Simulation summary

Q: What does PBEsol on r²SCAN+rVV10 geometries give for the W(110)/wz-Al0.67Sc0.33N(0001)/W(110) heterostructure under short-circuit conditions (10 cation planes thick, ordered alloy with zigzag chains of the rarer cation, bcc W strained to fit the film, abrupt single-domain model) (remark: the same calculation in r2SCAN+rVV10 missed its lab check; includes any change in the interface's bonding)?
A: The n-type Schottky barrier for P away from the electrode relative to P toward it is -0.47 eV.